Computed values

reaction Ru(C6H6)(chd)* → Ru(cyclo[CH2CHCHCHCHCH])(C6H6)* + H* on Al-terminated RuAl(100), chd: 1,3-cyclohexadiene by rev-vdW-DF2 (remark: this method puts whole depositions too far uphill) → reaction energy (each species adsorbed separately) -1.12 eV
Al2O3(0001) (α phase, clean surface), surface Al atom (bonded to 3 O, and to Cl of the adsorbate; 0.6 Å above the adsorbate-free surface's top heavy atom) beside reacted HCl (split into Cl (on Al) and H (on O)), at a coverage of 0.73/nm² by r²SCAN ΔSCF on r²SCAN+rVV10 geometries (remark: its lab check passed, but had no case like this; its calibration, in a metal, may not carry over; other products may be lower) → core-level Al 2p3/2 binding energy (from the vacuum level of the adsorbate-free surface, calibrated to one measured line) 78.70 eV
tetragonal MoSi2, Re_Mo by GGA-PBEsol (remark: not checked against measurements) → lowest principal value of the elastic dipole (positive if it expands the crystal) -4.9 eV, middle principal value of the elastic dipole (positive if it expands the crystal) -0.7 eV, highest principal value of the elastic dipole (positive if it expands the crystal) -0.7 eV
Pca2_1 ZrO2 (101) slab in vacuum (8 cation layers), polar axis [001], adsorbed species: NH2⁻ (positive face) and H⁺ (negative face), 1 each per 37 Å² by r²SCAN+rVV10 (remark: not checked against measurements) → mean bond length of NH2 bound to 2 cations (at the polarization's positive face) 2.34 Å, mean Bader charge of NH2 bound to 2 cations (at the polarization's positive face) -0.63 e, mean bond length of O bound to 2 cations (at the polarization's positive face) 2.04 Å, mean Bader charge of O bound to 2 cations (at the polarization's positive face) -1.30 e, mean bond length of O bound to 3 cations (at the polarization's positive face) 2.14 Å, mean Bader charge of O bound to 3 cations (at the polarization's positive face) -1.33 e